Computed values

Compound & Case & Functional & Remark & Quadrupole coupling C_Q of ¹¹⁵In [MHz] & Field-gradient asymmetry η \\
\hline
melt-quenched amorphous InGaZnO$_{4}$ (quench rate 270 K/ps) & In atom (bonded to 4 O at 2.05 to 2.09 Å), melt-quench model no. 2, without defects & DFT-r2SCAN & such values missed their lab check, which had only other elements; a learned potential made the glass & 271 & 0.49 \\